Computed values

Task: estimate the r2SCAN+U result for orthorhombic potassium nickel oxide (KNiO2) (space group Pna21, no. 33).
Answer: density ρ 3.57 g/cm^3

Q: What does PBE give for orthorhombic scandium chromium zirconium oxide (ScCrZrO5) (space group Cmc21, no. 36)?
A: The density ρ is 4.29 g/cm^3, the E_compound − E_competing phases is 68 meV/atom and the E_coh per atom is 6.70 eV/atom.

Task: estimate the r2SCAN+rVV10 result for hexagonal KLuPo2 (space group P63/mmc, no. 194).
Answer: density ρ 7.23 g/cm^3, E_compound − E_competing phases 8 meV/atom and E_coh per atom 3.88 eV/atom

Q: What does r2SCAN+rVV10 give for rhombohedral intermetallic Ti3TaNb3Mo (space group R3m, no. 160)?
A: The density ρ is 8.50 g/cm^3, the E_coh per atom is 6.13 eV/atom and the N(E_F) is 1.53 per eV per atom.

Q: What does PBEsol give for orthorhombic intermetallic TcMnRh2 (space group Pmma, no. 51)?
A: The density ρ is 11.31 g/cm^3 and the N(E_F) is 0.72 per eV per atom.

Task: estimate the r²SCAN result for Ti2Nb3Re2Cu (space group P4/mmm).
Answer: density ρ 10.57 g/cm^3, E_coh per atom 6.20 eV/atom and N(E_F) 0.73 per eV per atom

Q: What does r2SCAN+U give for NeCoF3 (space group P4/mbm)?
A: The density ρ is 3.99 g/cm^3 and the E_compound − E_competing phases is 35 meV/atom.

Measurements on LaInS3 (orthorhombic, Pbam) find a density of 4.58 g/cm³ (X-ray density).
Q: What does PBE give for orthorhombic lanthanum indium sulfide (LaInS3) (space group Pnma, no. 62)?
A: The density ρ is 5.20 g/cm^3 and the E_coh per atom is 4.51 eV/atom.

Q: What does r²SCAN give for hexagonal FHfN (space group P63/mmc, no. 194)?
A: The density ρ is 8.59 g/cm^3 and the E_coh per atom is 6.81 eV/atom.

Q: What does r²SCAN give for BaCuSe2 (space group Cmce)?
A: The density ρ is 6.05 g/cm^3, the E_compound − E_competing phases is 90 meV/atom and the E_coh per atom is 3.96 eV/atom.

Q: What does r²SCAN give for CaRu2Zn3 (space group P6/mmm)?
A: The density ρ is 7.32 g/cm^3, the E_coh per atom is 3.31 eV/atom and the N(E_F) is 0.348 per eV per atom.

Q: What does r²SCAN give for hexagonal intermetallic LiYb2ZnIn2 (space group P-6m2, no. 187)?
A: The density ρ is 7.66 g/cm^3, the E_compound − E_competing phases is 77 meV/atom, the E_coh per atom is 2.40 eV/atom and the N(E_F) is 0.87 per eV per atom.

Q: What does r2SCAN+U give for Sr2MnTeO6 (space group Fm-3m)?
A: The density ρ is 5.78 g/cm^3 and the E_compound − E_competing phases is 18 meV/atom.

Q: What does r²SCAN give for hexagonal intermetallic LiY2Al3 (space group P63/mmc, no. 194)?
A: The density ρ is 3.59 g/cm^3, the E_compound − E_competing phases is 12 meV/atom, the E_coh per atom is 3.87 eV/atom and the N(E_F) is 0.45 per eV per atom.

Q: What does r2SCAN+rVV10 give for NaLaS2 (space group R3m)?
A: The density ρ is 3.69 g/cm^3 and the E_coh per atom is 4.98 eV/atom.

Task: estimate the r2SCAN+rVV10 result for rhombohedral potassium barium gold antimonide (KBaAu3Sb2) (space group R-3m, no. 166) (no spin).
Answer: density ρ 7.85 g/cm^3, E_coh per atom 3.49 eV/atom and N(E_F) 0.03 per eV per atom

Task: estimate the r2SCAN+U result for rhombohedral lithium cobalt iron oxide (LiCoFe4O8) (space group R3m, no. 160).
Answer: density ρ 4.82 g/cm^3 and E_compound − E_competing phases 45 meV/atom

When NiO(OH) (β) is measured, the density is 4.68 g/cm³.
Task: estimate the r2SCAN+U result for NiO(OH) (space group P21/m).
Answer: density ρ 4.43 g/cm^3 and E_compound − E_competing phases 26 meV/atom

Task: estimate the PBE result for tetragonal chromium platinum germanide (CrPt3Ge) (space group P4/nmm, no. 129).
Answer: density ρ 14.67 g/cm^3, E_compound − E_competing phases 19 meV/atom, E_coh per atom 5.24 eV/atom and N(E_F) 0.56 per eV per atom

Task: estimate the r2SCAN+D4 result for rhombohedral I3O9P5 (space group R3m, no. 160).
Answer: density ρ 2.97 g/cm^3 and E_compound − E_competing phases 77 meV/atom

Q: What does r2SCAN+rVV10 give for CsLiBeTe2 (space group Cmme)?
A: The density ρ is 4.56 g/cm^3, the E_compound − E_competing phases is -39 meV/atom and the E_coh per atom is 3.25 eV/atom.

Task: estimate the r²SCAN result for spinel Ni2CoO4 (space group Fd-3m).
Answer: density ρ 5.95 g/cm^3, E_compound − E_competing phases -28 meV/atom, E_coh per atom 4.86 eV/atom and N(E_F) 0.27 per eV per atom

Q: What does r2SCAN+rVV10 give for tetragonal intermetallic EuPd2Bi2 (space group P4/nmm, no. 129)?
A: The density ρ is 10.55 g/cm^3, the E_compound − E_competing phases is 30 meV/atom, the E_coh per atom is 3.90 eV/atom and the N(E_F) is 0.49 per eV per atom.

Task: estimate the r²SCAN result for rhombohedral lithium ruthenium oxide (LiRuO3) (space group R-3, no. 148).
Answer: density ρ 4.91 g/cm^3 and E_coh per atom 4.73 eV/atom